{"formula": "Sc2Ti5O13", "sg": "C2/c", "case": "gap: HSE06, wavelength: 365, pitch: 164, height: 292", "xc": "an index that was given by hand", "remark": "with an index that was given by hand", "efficiency of a flat lens's zone at 365 nm [%]": 87, "film's refractive index n at 365 nm": 2.58, "film's extinction coefficient k at 365 nm": 0.00}